Relaxed structures from a DFT study of Te on As's site next to a vacancy of As in AlAs (F-43m)

They can include metastable forms and reference structures, such as a clean host or a free molecule. Learned potentials proposed many of the starting structures, and made any amorphous part.

A periodic cell (Al128As126Te), relaxed in HSE06:
255
Lattice="-11.3653 11.3653 11.3653 11.3653 -11.3653 11.3653 11.3653 11.3653 -11.3653" pbc="T T T"
Al 8.508 11.366 -8.51
As 12.808 7.126 -7.118
As 9.95 9.946 -7.108
As 7.095 12.79 -7.089
Al 11.408 5.703 -5.685
Al 8.545 8.526 -5.675
Al 5.686 11.364 -5.666
Al 5.79 5.729 -5.583
As 12.81 4.271 -4.259
As 18.446 4.272 -4.262
As 9.967 7.102 -4.26
As 7.11 9.935 -4.255
As 4.26 12.788 -4.258
As 4.251 7.079 -4.24
Al 17.033 2.856 -2.828
Al 2.859 5.583 -2.833
Al 8.559 5.668 -2.834
Al 14.217 5.698 -2.829
Al 5.685 8.511 -2.838
Al 11.378 8.53 -2.832
Al 8.531 11.362 -2.834
Al 5.687 14.214 -2.846
As 4.343 4.025 -1.641
As 12.808 1.423 -1.412
As 18.446 1.422 -1.412
As 9.98 4.257 -1.417
As 15.634 4.294 -1.388
As 7.103 7.07 -1.438
As 12.802 7.119 -1.402
As 4.256 9.933 -1.43
As 9.95 9.94 -1.407
As 7.103 12.786 -1.424
As 4.265 15.643 -1.437
Al 2.854 2.826 -0.072
Al 5.67 5.546 -0.13
Al 11.395 -0.003 0.014
Al 17.037 -0.003 0.013
Al 22.684 -0.005 0.013
Al 8.536 2.833 -0.027
Al 19.845 2.849 0.026
Al 14.215 2.853 0.014
Al 11.382 5.685 0.007
Al 2.846 8.489 -0.019
Al 8.516 8.503 -0.008
Al 0.012 11.355 -0.006
Al 5.674 11.36 -0.016
Al 2.853 14.213 -0.021
Al 0.011 17.061 -0.009
As 4.278 7.017 1.337
As 12.801 -1.433 1.443
As 18.455 -1.428 1.434
As 4.261 1.419 1.384
As 9.956 1.42 1.412
As 15.626 1.423 1.437
As 21.277 1.426 1.432
As 1.435 4.244 1.382
As 7.103 4.239 1.389
As 12.801 4.277 1.438
As 18.445 4.282 1.45
As -1.42 7.106 1.426
As 9.946 7.097 1.417
As 1.436 9.925 1.405
As 7.084 9.926 1.396
As -1.398 12.784 1.422
As 4.262 12.786 1.406
As 9.934 12.785 1.433
As 1.442 15.641 1.398
Al 11.354 -2.843 2.847
Al 2.842 0.013 2.818
Al 8.514 0.003 2.815
Al 0.001 2.844 2.822
Al 5.68 2.826 2.816
Al 11.369 2.846 2.841
Al 2.845 5.661 2.81
Al 8.514 5.669 2.82
Al 0.017 8.516 2.838
Al 5.669 8.47 2.788
Al 11.358 8.523 2.844
Al 2.852 11.353 2.825
Al 8.487 11.356 2.824
Al 0.042 14.208 2.82
Al 5.673 14.217 2.827
Al -2.81 17.045 2.844
Al 2.854 17.096 2.793
Al 0.011 19.898 2.828
Al 17.043 -2.845 2.862
Al 14.211 -0.001 2.858
Al 17.035 2.852 2.865
Al -2.851 5.704 2.855
Al 14.21 5.713 2.862
Al -2.806 11.358 2.856
As 7.088 -4.246 4.245
As 4.265 -1.405 4.246
As 1.417 1.422 4.25
As 7.106 1.422 4.25
As 4.257 4.243 4.244
As 1.436 7.086 4.247
As 7.08 7.074 4.242
As 4.268 9.912 4.23
As 9.874 9.909 4.234
As -1.348 15.651 4.237
As 4.257 15.657 4.231
As 12.761 -4.27 4.294
As 9.93 -1.417 4.253
As 15.628 -1.427 4.282
As 12.785 1.422 4.269
As -1.418 4.268 4.254
As 9.947 4.269 4.255
As 15.623 4.28 4.28
As -4.263 7.134 4.285
As 12.8 7.142 4.28
As -1.386 9.94 4.266
As -4.19 12.786 4.295
As 1.445 12.783 4.252
As 7.081 12.786 4.252
As -4.242 18.466 4.26
Al -2.755 14.241 5.648
Al 5.673 -5.669 5.672
Al 14.211 -2.852 5.698
Al 2.853 -2.821 5.676
Al 8.518 -2.844 5.677
Al 0.002 0.005 5.679
Al 5.687 0.004 5.674
Al 11.36 -0.004 5.679
Al -2.837 2.849 5.683
Al 2.839 2.835 5.675
Al 8.528 2.84 5.674
Al 14.204 2.849 5.689
Al -5.686 5.708 5.697
Al 0.004 5.683 5.678
Al 5.67 5.659 5.672
Al 11.367 5.701 5.679
Al -2.83 8.55 5.691
Al 2.849 8.509 5.67
Al 8.48 8.498 5.674
Al 11.279 11.308 5.657
Al 0.027 11.368 5.685
Al 5.668 11.351 5.667
Al 2.854 14.221 5.667
Al 8.494 14.196 5.693
Al -5.606 11.764 6.071
As 9.934 -4.275 7.103
As 4.262 -4.248 7.102
As 1.423 -1.414 7.103
As 7.103 -1.418 7.102
As 12.777 -1.432 7.103
As -1.421 1.421 7.104
As 4.26 1.416 7.101
As 9.944 1.419 7.103
As 7.095 4.247 7.099
As -4.259 4.274 7.101
As 1.42 4.255 7.102
As 12.782 4.274 7.101
As -7.104 7.139 7.105
As -1.409 7.112 7.103
As 4.261 7.086 7.1
As 9.911 7.091 7.097
As 1.443 9.935 7.101
As 7.081 9.935 7.101
As 12.699 9.922 7.092
As -4.223 9.984 7.117
As -1.391 12.785 7.104
As 4.263 12.79 7.099
As 9.918 12.78 7.109
As -4.19 15.594 7.103
Al -5.606 13.817 8.125
Al 8.487 -5.665 8.532
Al 11.369 -2.869 8.525
Al 5.674 -2.826 8.529
Al 2.838 0.005 8.53
Al 8.531 -0.008 8.527
Al 14.203 -0.006 8.518
Al -0.006 2.845 8.528
Al 5.686 2.824 8.524
Al 11.368 2.844 8.518
Al -2.851 5.709 8.52
Al 2.846 5.665 8.525
Al 8.508 5.668 8.523
Al 14.207 5.705 8.51
Al 0.03 8.509 8.526
Al 5.671 8.511 8.527
Al 11.319 8.51 8.528
Al -5.699 8.603 8.506
Al 2.851 11.361 8.528
Al 8.495 11.364 8.525
Al 0.027 14.204 8.52
Al 11.279 -8.498 8.58
Al -2.776 11.335 8.553
As -7.182 10.142 9.746
As 12.803 -4.307 9.925
As 9.95 -1.435 9.949
As 12.788 1.42 9.937
As -1.435 4.27 9.941
As 9.95 4.266 9.942
As -4.281 7.147 9.924
As 12.783 7.124 9.929
As 9.908 9.94 9.949
As -4.223 12.772 9.905
As 12.699 -9.934 9.967
As 9.874 -7.076 9.98
As 7.084 -4.238 9.962
As 4.256 -1.411 9.956
As 1.412 1.42 9.955
As 7.11 1.413 9.953
As 4.262 4.242 9.951
As 1.436 7.081 9.957
As 7.09 7.09 9.952
As -1.363 9.922 9.966
As 4.259 9.929 9.96
Al -8.522 8.639 11.25
Al -5.688 5.715 11.343
Al -5.699 11.382 11.286
Al 11.358 -5.686 11.366
Al 5.669 -5.63 11.419
Al 2.846 -2.823 11.4
Al 8.516 -2.834 11.386
Al 0.004 -0.002 11.392
Al 5.685 -0.004 11.377
Al -2.847 2.846 11.367
Al 2.845 2.826 11.376
Al 8.545 2.833 11.363
Al -0.012 5.677 11.367
Al 5.678 5.662 11.368
Al -2.839 8.531 11.358
Al 2.844 8.503 11.386
Al 8.505 8.518 11.371
As -7.119 7.18 12.709
As -4.281 9.965 12.742
As 1.437 -1.402 12.831
As 7.103 -1.404 12.819
As 4.251 1.398 12.809
As 1.396 4.229 12.794
As -4.277 4.278 12.77
As 7.123 4.264 12.788
As -1.427 7.101 12.787
As 4.266 7.066 12.823
As 9.949 7.11 12.779
As -9.948 9.96 12.765
As 4.278 -4.179 12.872
Al 5.79 2.741 14.159
Al -0.023 2.831 14.25
Al -2.86 5.688 14.201
Al 2.755 5.695 14.194
Al -5.688 8.545 14.174
Al 5.67 -2.712 14.343
Al 2.859 -0.009 14.305
As -1.459 4.257 15.632
As 1.374 1.387 15.674
Te 4.173 4.051 15.838
As 4.343 -1.201 15.864
Al 2.854 -2.77 17.063
Al -0.023 5.639 17.058
Al 2.569 2.196 17.693
As 1.374 4.215 18.501
Al 2.667 0.266 19.623

A periodic cell (Al128As126Te, charge +2), relaxed in DD-r2SCAN (12.1% exact exchange):
255
Lattice="-11.3351 11.3351 11.3351 11.3351 -11.3351 11.3351 11.3351 11.3351 -11.3351" pbc="T T T"
Al 11.22 8.421 -8.4
As 7.081 7.082 -7.081
As 9.894 9.936 -7.053
As 7.083 12.759 -7.083
Al 5.661 5.665 -5.661
Al 8.475 8.496 -5.648
Al 13.941 8.291 -5.424
As 7.081 4.25 -4.246
As 4.248 7.078 -4.241
As 9.914 7.082 -4.247
As 7.075 9.923 -4.244
Al 5.663 2.838 -2.828
Al 11.328 2.819 -2.821
Al 14.153 5.64 -2.808
Al 2.831 5.663 -2.819
Al 8.493 5.662 -2.825
Al 5.66 8.502 -2.831
Al 11.31 8.485 -2.802
Al 8.5 11.335 -2.836
Al 5.675 14.16 -2.843
As 1.443 1.438 -1.422
As 7.088 1.424 -1.414
As 12.754 1.413 -1.411
As 18.426 1.416 -1.409
As 4.248 4.237 -1.393
As 15.594 4.244 -1.41
As 9.922 4.253 -1.417
As 7.084 7.092 -1.42
As 12.755 7.083 -1.411
As 4.246 9.918 -1.417
As 9.915 9.926 -1.41
As 7.086 12.749 -1.418
As 4.245 15.573 -1.424
Al 5.664 0.029 0.001
Al 11.34 0.001 0.008
Al 16.997 0.004 0.001
Al 2.84 2.827 0.049
Al 8.504 2.845 0.003
Al 14.165 2.831 0.008
Al -0.001 5.674 0
Al 5.664 5.683 -0.003
Al 11.333 5.664 0.009
Al 2.826 8.505 -0.002
Al 8.499 8.5 0.005
Al 5.669 11.327 -0.006
Al 2.833 14.148 -0.008
Al 8.514 14.154 -0.006
Al 0.001 16.985 0.001
Al 5.703 16.954 -0.03
As 7.118 -1.377 1.398
As 12.754 -1.414 1.422
As 18.412 -1.417 1.421
As -1.422 1.438 1.444
As 9.92 1.425 1.416
As 15.586 1.418 1.421
As 1.425 4.262 1.425
As 7.106 4.289 1.403
As 12.753 4.252 1.42
As 4.248 7.094 1.416
As 9.927 7.094 1.417
As 1.397 9.922 1.398
As 7.086 9.92 1.417
As 4.248 12.74 1.412
As 1.413 15.569 1.414
As 7.093 15.565 1.42
As 4.244 18.373 1.413
As 4.281 1.407 1.48
Te 1.582 -1.356 1.582
Al 11.345 -2.832 2.837
Al 16.995 -2.838 2.838
Al 14.17 0.001 2.839
Al 19.815 0.003 2.833
Al 0.048 2.827 2.841
Al 11.336 2.839 2.839
Al 17.001 2.84 2.832
Al 5.705 2.888 2.816
Al -2.82 5.663 2.832
Al 2.843 5.682 2.843
Al 8.512 5.687 2.839
Al 14.17 5.668 2.836
Al -0.002 8.505 2.827
Al 5.668 8.505 2.834
Al 11.342 8.505 2.836
Al 2.824 11.324 2.824
Al 8.507 11.328 2.833
Al -0.008 14.148 2.834
Al 5.676 14.136 2.826
Al 2.841 16.934 2.842
Al 8.527 0.028 2.859
Al 3.341 0.06 3.342
As 7.061 1.424 4.234
As -1.394 4.237 4.249
As -4.242 7.078 4.248
As 1.415 7.094 4.249
As -1.418 9.918 4.246
As 4.247 9.919 4.248
As 1.411 12.74 4.248
As -1.425 15.573 4.246
As 1.412 18.373 4.245
As 7.096 -4.273 4.282
As 12.754 -4.25 4.252
As 9.925 -1.414 4.251
As 15.584 -1.42 4.255
As 1.479 1.407 4.282
As 12.752 1.419 4.251
As 9.908 4.247 4.251
As 4.255 4.258 4.255
As 15.586 4.252 4.252
As 7.087 7.094 4.253
As 12.75 7.081 4.252
As 9.923 9.918 4.253
As 7.091 12.741 4.255
As 4.252 15.545 4.253
Al 5.462 0.011 5.463
Al 11.332 -5.655 5.667
Al 8.497 -2.796 5.674
Al 14.169 -2.837 5.675
Al 0 0.029 5.665
Al 11.341 0.005 5.671
Al 16.999 0.002 5.665
Al -2.828 2.838 5.663
Al 8.488 2.834 5.673
Al 14.17 2.833 5.665
Al 2.815 2.888 5.705
Al -5.662 5.665 5.662
Al -0.004 5.683 5.665
Al 5.668 5.68 5.668
Al 11.331 5.665 5.666
Al -2.832 8.502 5.66
Al 2.833 8.505 5.669
Al 8.504 8.506 5.67
Al -0.006 11.327 5.67
Al 5.669 11.327 5.67
Al 2.825 14.136 5.677
Al -2.844 14.16 5.676
Al 8.503 14.16 5.67
Al -0.031 16.954 5.703
Al 5.657 16.952 5.658
As 6.951 -1.381 6.951
As 7.087 -7.089 7.088
As 12.751 -7.074 7.083
As 4.281 -4.273 7.097
As 9.901 -4.237 7.077
As 1.398 -1.377 7.119
As 12.75 -1.418 7.085
As -1.414 1.424 7.088
As 4.233 1.424 7.062
As 9.904 1.412 7.075
As 15.583 1.416 7.083
As -4.247 4.25 7.082
As 12.744 4.243 7.08
As 1.402 4.289 7.107
As 7.082 4.258 7.083
As -7.082 7.082 7.081
As -1.421 7.092 7.084
As 4.253 7.094 7.087
As 9.92 7.086 7.088
As -4.245 9.923 7.075
As 1.417 9.92 7.086
As 7.093 9.92 7.093
As -1.419 12.749 7.087
As 4.254 12.741 7.091
As -7.083 12.759 7.083
As 1.42 15.565 7.094
Al 8.431 0 8.432
Al 11.335 -8.483 8.495
Al 8.499 -5.658 8.5
Al 5.674 -2.796 8.498
Al 11.325 -2.828 8.498
Al 2.859 0.028 8.528
Al 14.168 -0.002 8.499
Al 0.002 2.845 8.505
Al 5.672 2.834 8.489
Al 11.326 2.827 8.497
Al -2.825 5.662 8.493
Al 2.839 5.687 8.513
Al 8.502 5.671 8.502
Al 14.174 5.652 8.481
Al -5.649 8.496 8.476
Al 0.004 8.5 8.499
Al 5.669 8.506 8.505
Al 11.341 8.507 8.487
Al -2.837 11.335 8.501
Al 2.832 11.328 8.508
Al 8.506 11.339 8.507
Al 5.669 14.16 8.504
As 9.917 -7.078 9.918
As 7.076 -4.237 9.902
As 12.744 -4.247 9.916
As 4.25 -1.414 9.925
As 9.869 -1.408 9.87
As 1.415 1.425 9.921
As 7.074 1.412 9.905
As 12.742 1.411 9.91
As 4.251 4.247 9.908
As 9.916 4.249 9.917
As -1.417 4.253 9.923
As -4.248 7.082 9.915
As 1.417 7.094 9.928
As 7.087 7.086 9.92
As 12.745 7.068 9.906
As -7.054 9.936 9.894
As -1.411 9.926 9.915
As 4.252 9.918 9.923
As 9.936 9.91 9.936
Al -8.401 8.421 11.221
Al 11.278 -11.226 11.279
Al 8.494 -8.483 11.335
Al 5.667 -5.655 11.333
Al 2.836 -2.832 11.346
Al 8.498 -2.828 11.326
Al 0.008 0.001 11.34
Al 5.67 0.005 11.342
Al 11.306 -0.006 11.306
Al 2.839 2.839 11.337
Al 8.497 2.827 11.327
Al 0.008 5.664 11.334
Al 5.666 5.665 11.332
Al -2.803 8.485 11.311
Al 2.836 8.505 11.342
Al 8.487 8.507 11.342
As 9.915 -4.247 12.745
As 9.91 1.411 12.743
As 7.079 4.243 12.745
As 9.906 7.068 12.746
As 7.082 -7.074 12.752
As 4.251 -4.25 12.755
As 1.422 -1.414 12.755
As 7.084 -1.418 12.75
As -1.411 1.413 12.755
As 4.25 1.419 12.752
As 1.419 4.252 12.754
As -1.411 7.083 12.756
As 4.251 7.081 12.751
Al -5.425 8.291 13.942
Al 5.674 -2.837 14.17
Al 2.839 0.001 14.17
Al 8.498 -0.002 14.168
Al 0.007 2.831 14.166
Al 5.664 2.833 14.171
Al -2.808 5.64 14.154
Al 2.835 5.668 14.171
Al 8.481 5.652 14.174
As 4.254 -1.42 15.585
As 1.42 1.418 15.587
As 7.082 1.416 15.584
As -1.411 4.244 15.595
As 4.251 4.252 15.587
Al 2.837 -2.838 16.995
Al 0.001 0.004 16.998
Al 5.665 0.002 16.999
Al 2.831 2.84 17.001
As 1.421 -1.417 18.413
As -1.409 1.416 18.427
Al 2.832 0.003 19.816

A periodic cell (Al128As126Te), relaxed in DD-r2SCAN (12.1% exact exchange):
255
Lattice="-11.3351 11.3351 11.3351 11.3351 -11.3351 11.3351 11.3351 11.3351 -11.3351" pbc="T T T"
Al 8.486 11.333 -8.484
As 12.774 7.105 -7.096
As 9.925 9.918 -7.086
As 7.077 12.753 -7.066
Al 11.378 5.686 -5.666
Al 8.524 8.502 -5.656
Al 5.778 5.716 -5.562
Al 5.671 11.332 -5.648
As 12.777 4.258 -4.245
As 18.397 4.258 -4.248
As 4.24 7.06 -4.225
As 9.942 7.082 -4.246
As 7.092 9.907 -4.241
As 4.249 12.752 -4.243
Al 16.989 2.846 -2.817
Al 2.85 5.567 -2.823
Al 8.539 5.652 -2.823
Al 14.18 5.681 -2.819
Al 5.671 8.488 -2.826
Al 11.349 8.505 -2.821
Al 8.509 11.33 -2.823
Al 5.673 14.174 -2.835
As 4.33 4.017 -1.628
As 12.775 1.416 -1.405
As 18.397 1.416 -1.404
As 9.954 4.244 -1.409
As 15.592 4.279 -1.382
As 1.433 7.038 -1.433
As 7.086 7.05 -1.431
As 12.768 7.097 -1.395
As 4.246 9.905 -1.423
As 9.924 9.912 -1.4
As 1.42 12.749 -1.422
As 7.085 12.75 -1.417
As 4.254 15.599 -1.43
Al 2.845 2.815 -0.067
Al 5.657 5.531 -0.123
Al 11.366 -0.005 0.018
Al 16.992 -0.006 0.016
Al 22.624 -0.007 0.017
Al 8.514 2.823 -0.023
Al 14.178 2.843 0.018
Al 19.793 2.839 0.029
Al 11.353 5.668 0.01
Al 2.839 8.464 -0.016
Al 8.495 8.478 -0.005
Al 0.014 11.322 -0.004
Al 5.66 11.328 -0.013
Al 2.846 14.173 -0.018
Al 8.496 14.171 0.005
Al 0.012 17.013 -0.006
As 4.267 6.998 1.338
As 12.767 -1.432 1.442
As 18.406 -1.427 1.433
As 4.25 1.412 1.385
As 9.931 1.414 1.412
As 15.585 1.417 1.437
As 21.22 1.42 1.432
As 1.431 4.231 1.382
As 7.085 4.225 1.389
As 12.768 4.263 1.437
As 18.396 4.268 1.449
As -1.416 7.085 1.426
As 9.92 7.076 1.416
As 1.433 9.897 1.404
As 7.065 9.898 1.396
As -1.393 12.747 1.42
As 9.908 12.749 1.432
As 4.252 12.75 1.405
As 1.439 15.597 1.397
As -1.412 18.423 1.413
Al 11.323 -2.838 2.842
Al 2.835 0.011 2.814
Al 8.492 0.001 2.811
Al 0.001 2.834 2.818
Al 5.665 2.817 2.811
Al 11.34 2.836 2.837
Al 2.838 5.644 2.806
Al 8.492 5.651 2.816
Al 5.655 8.446 2.785
Al 0.018 8.491 2.834
Al 11.328 8.497 2.84
Al 2.845 11.32 2.821
Al 8.464 11.324 2.819
Al 0.043 14.168 2.815
Al 5.659 14.177 2.822
Al -2.801 16.997 2.839
Al 2.847 17.048 2.789
Al 0.012 19.843 2.824
Al 16.999 -2.839 2.857
Al 14.174 -0.004 2.854
Al 16.991 2.841 2.86
Al -2.843 5.686 2.851
Al 14.173 5.695 2.858
Al -2.796 11.324 2.85
As 7.07 -4.238 4.237
As 4.254 -1.403 4.238
As 9.904 -1.416 4.245
As 1.414 1.416 4.242
As 7.088 1.416 4.242
As 4.247 4.23 4.236
As -1.414 4.254 4.246
As 9.921 4.255 4.247
As 1.433 7.064 4.239
As 7.061 7.052 4.233
As 4.257 9.884 4.222
As 9.847 9.879 4.225
As 1.442 12.746 4.244
As 7.062 12.749 4.243
As -1.343 15.608 4.228
As 4.246 15.613 4.224
As 12.727 -4.261 4.286
As 15.587 -1.426 4.274
As 12.752 1.416 4.261
As 15.582 4.266 4.272
As -4.25 7.113 4.277
As 12.766 7.119 4.271
As -1.381 9.911 4.258
As -4.175 12.751 4.284
As -4.229 18.416 4.252
Al 11.246 11.275 5.645
Al -2.744 14.201 5.635
Al 5.659 -5.656 5.66
Al 2.846 -2.816 5.664
Al 8.496 -2.839 5.665
Al 14.173 -2.847 5.686
Al 0.003 0.003 5.667
Al 5.673 0.001 5.662
Al 11.33 -0.007 5.667
Al -2.829 2.84 5.671
Al 2.832 2.825 5.663
Al 8.506 2.83 5.662
Al 14.167 2.839 5.677
Al 5.656 5.641 5.66
Al -5.67 5.69 5.685
Al 0.005 5.665 5.666
Al 11.336 5.683 5.667
Al -2.821 8.524 5.679
Al 2.843 8.484 5.658
Al 8.458 8.472 5.662
Al 0.029 11.335 5.673
Al 5.654 11.319 5.655
Al 2.847 14.181 5.656
Al 8.471 14.156 5.68
Al -5.586 11.726 6.052
As 9.908 -4.266 7.087
As 4.252 -4.239 7.086
As 1.42 -1.412 7.087
As 7.085 -1.417 7.086
As 12.744 -1.43 7.088
As -1.416 1.415 7.089
As 4.249 1.41 7.085
As 9.919 1.413 7.087
As 1.417 4.241 7.086
As 7.077 4.233 7.084
As -4.247 4.26 7.085
As 12.749 4.26 7.086
As -7.085 7.117 7.089
As -1.404 7.09 7.087
As 4.25 7.064 7.085
As 9.885 7.069 7.082
As 1.44 9.906 7.085
As 7.062 9.906 7.085
As 12.663 9.891 7.075
As -4.208 9.953 7.103
As -1.385 12.749 7.088
As 9.889 12.743 7.093
As 4.253 12.754 7.083
As -4.175 15.553 7.086
Al -5.586 13.784 8.111
Al 8.464 -5.652 8.513
Al 11.339 -2.863 8.506
Al 5.66 -2.821 8.509
Al 2.831 0.003 8.51
Al 8.509 -0.01 8.507
Al 14.166 -0.008 8.499
Al -0.005 2.834 8.508
Al 5.671 2.814 8.505
Al 11.338 2.834 8.499
Al 2.839 5.647 8.505
Al -2.843 5.691 8.501
Al 8.486 5.65 8.503
Al 14.17 5.687 8.491
Al 0.03 8.484 8.507
Al 5.657 8.485 8.507
Al 11.289 8.485 8.509
Al -5.683 8.578 8.487
Al -2.766 11.303 8.534
Al 2.845 11.329 8.508
Al 8.471 11.33 8.506
Al 0.029 14.164 8.501
Al 11.246 -8.479 8.562
As -7.164 10.111 9.726
As 12.663 -9.909 9.946
As 7.065 -4.229 9.939
As 4.246 -1.41 9.931
As 9.924 -1.433 9.925
As 1.409 1.414 9.932
As 7.092 1.407 9.93
As 4.252 4.228 9.927
As -1.431 4.256 9.917
As 9.925 4.253 9.919
As -4.269 7.125 9.901
As 1.432 7.059 9.933
As 7.071 7.068 9.929
As 12.749 7.102 9.906
As -1.358 9.893 9.943
As 4.249 9.9 9.936
As 9.882 9.911 9.926
As -4.208 12.734 9.883
As 9.847 -7.059 9.957
Al -8.499 8.612 11.224
Al 11.328 -5.673 11.339
Al 5.671 -0.007 11.349
Al 2.838 2.816 11.348
Al 8.524 2.823 11.334
Al 5.663 5.644 11.341
Al -5.672 5.697 11.317
Al -0.012 5.659 11.339
Al -2.831 8.506 11.331
Al 8.483 8.493 11.344
Al -5.683 11.35 11.259
Al 5.655 -5.618 11.391
Al 2.839 -2.818 11.373
Al 8.495 -2.829 11.358
Al 0.004 -0.004 11.365
Al 2.837 8.479 11.357
As -4.265 4.264 12.739
As -7.099 7.157 12.679
As -9.921 9.931 12.734
As -4.269 9.936 12.711
As 4.267 -4.172 12.839
As 1.433 -1.401 12.799
As 7.086 -1.403 12.787
As 4.24 1.391 12.777
As 1.392 4.216 12.762
As 7.106 4.25 12.756
As 4.255 7.046 12.791
As -1.422 7.08 12.757
Al 5.778 2.728 14.121
Al -5.672 8.52 14.14
Al -0.021 2.819 14.216
Al -2.851 5.67 14.167
Al 2.744 5.682 14.155
Al 5.656 -2.71 14.305
Al 2.85 -0.011 14.269
As 1.369 1.379 15.637
As -1.453 4.243 15.594
As 4.33 -1.205 15.819
Te 4.166 4.043 15.794
Al 2.845 -2.767 17.021
Al -0.021 5.621 17.017
Al 2.569 2.192 17.645
As 1.369 4.2 18.457
Al 2.655 0.262 19.574
